{"formula": "wurtzite AlAs", "sg": "P63mc", "case": "(10-10) surface, 17.4 Å film", "xc": "HSE03", "CBM depth below vacuum [eV]": 3.64, "lab value": "AlAs (F-43m): electron affinity 3.5 eV (approximate value)"}